Computed values

crystal; case; theory; remark; result
unsupported (110) nanosheet of 12 cation layers taken from cubic rock-salt ZnO (Fm-3m); bare surfaces; one-shot HSE06 on r2SCAN+rVV10 orbitals and geometries; "not checked against measurements; the k-mesh can miss a band edge"; "mean ionization potential (IP) of the top and bottom surfaces 6.29 eV; electron affinity χ (two-surface average) 4.45 eV; calculated band gap (counting any surface states) 1.84 eV"
I41/amd TiO₂ (anatase) as a freestanding (100) slab 9 cation layers thick; bare surfaces; r2SCAN+rVV10; "not checked against measurements; the k-mesh can miss a band edge"; "mean ionization potential (IP) of the top and bottom surfaces 7.37 eV; electron affinity χ (two-surface average) 4.76 eV; calculated band gap (counting any surface states) 2.60 eV"
free-standing (110) slab of polar orthorhombic (Pca21) HfO₂ with 8 cation layers; polar axis: c, surface substitution: one O by 2 F, substitutions per face: 3, cell area: 36 Å²; r2SCAN+rVV10; "the same calculation in HSE06 missed its lab check; it may have no barrier to the lower form; only metastable; the k-mesh can miss a band edge"; ionisation potential from the bulk valence band maximum averaged over the two faces 9.96 eV
a free-standing (-111) film of 6 cation layers cut from monoclinic (P21/c) HfO2; bare, doped with 1 Be for Hf and 1 O vacancy per 44 Å² cell, dopants in the second cation layer; one-shot HSE06 on r2SCAN+rVV10 orbitals and geometries; "not checked against measurements; the k-mesh can miss a band edge"; "depth of the valence band maximum below the vacuum level of the face near the dopants 7.58 eV; IP (far surface) 7.59 eV; depth of the conduction band minimum below the vacuum level of the face near the dopants 2.36 eV; electron affinity of the far surface 2.38 eV; calculated band gap (counting any surface states) 5.21 eV"
free-standing ZrO₂ slab (parent phase: tetragonal P42/nmc, orientation: (100), cation layers: 8); ε∥ = -1.5% (biaxial), both faces clean, (hkl) in the 3.6 × 3.6 × 5.2 Å setting; HSE06 on r2SCAN+rVV10 geometries; "not checked against measurements; the film left that phase as it relaxed, and what it became depends on the search; the k-mesh can miss a band edge"; "mean ionization potential (IP) of the top and bottom surfaces 6.55 eV; electron affinity χ (two-surface average) 1.59 eV; calculated band gap (counting any surface states) 4.96 eV"
substrate-free film of 6 cation layers cut parallel to (101̄0) from a wurtzite-type GaN crystal (P63mc); 2×1 in-plane cell, uptake of 2 NH₃ per face per 33 Å²; one-shot HSE06 on r2SCAN+rVV10 orbitals and geometries; "this method missed its lab check; sensitive to the arrangement of H; the k-mesh can miss a band edge"; ionisation potential from the bulk valence band maximum averaged over the two faces 5.88 eV
unsupported (100) nanosheet of 6 cation layers taken from the θ polymorph of Al₂O₃ (C2/m); orientation referred to a 11.8 Å × 2.9 Å × 5.6 Å cell, 2×1 periodic cell, after adsorption of 1 NH₃ per 33 Å² on each face; r2SCAN+rVV10; "not checked against measurements; sensitive to the arrangement of H; the k-mesh can miss a band edge"; mean ionization potential (IP) of the top and bottom surfaces 4.43 eV
a free-standing (011) film of 12 cation layers cut from polar orthorhombic (Pca21) Hf0.5Zr0.5O2; polar axis c, Hf and Zr in alternate planes, 1×2 cell, with 1 × (O²⁻ added on the positive face and O²⁻ taken off on the negative face) per 75 Å² cell; r2SCAN+rVV10; "not checked against measurements; the k-mesh can miss a band edge"; "ionization energy at the positive polar face 5.81 eV; ionisation energy at the polarisation's negative face 5.81 eV; electron affinity E_vac − EC on the side with positive bound polarization charge 2.33 eV; electron affinity of the negative polar surface 2.33 eV; calculated band gap (counting any surface states) 3.48 eV"
a free-standing (-201) film of 6 cation layers cut from β (C2/m) Ga2O3; indexed on a 12.2 × 3.0 × 5.8 Å cell, 2×1 cell, with 1 H2O taken up on each face per 45 Å² cell; r2SCAN+rVV10; "the same calculation in HSE06 missed its lab check; sensitive to the arrangement of H; the k-mesh can miss a band edge"; ionisation potential from the bulk valence band maximum averaged over the two faces 7.79 eV
substrate-free film of 6 cation layers cut parallel to (101̄0) from a wurtzite-type AlN crystal (P63mc); 2×1 in-plane cell, uptake of 3 HF per face per 31 Å²; one-shot HSE06 on r2SCAN+rVV10 orbitals and geometries; "not checked against measurements; some molecules are loosely bound and turn easily; sensitive to the arrangement of H; the k-mesh can miss a band edge"; "mean ionization potential (IP) of the top and bottom surfaces 9.12 eV; electron affinity χ (two-surface average) 3.26 eV; calculated band gap (counting any surface states) 5.85 eV"